With r2SCAN+rVV10, we obtain for pristine MgO(100) after adsorption of 5.7 HBr/nm² (1.41 nm² cell) (remark: a rebuilt layer, which a real surface needn't reach; from a provisional projection) a bond-averaged Br-Mg ICOHP for added Br atoms with Mg coordination number 2 of -1.42 eV and a mean bromine–magnesium bond order (ICOBI) for added bromine bound to 2 Mg of 0.21.